Computed values

3-layer stack of α-In2Se3-type Ga2Se3 (fourfold side up) in AcBbA BaCcB CbAaC stacking, stacking listed bottom to top, anions in uppercase by rev-vdW-DF2 (remark: not checked against measurements; rough, as the gap is nearly or fully closed) -> change in average atomic-site electrostatic potential from layer 1 to layer 2 (numbered from the bottom up) 481.5 mV, change in average atomic-site electrostatic potential from layer 2 to layer 3 (numbered from the bottom up) 547.0 mV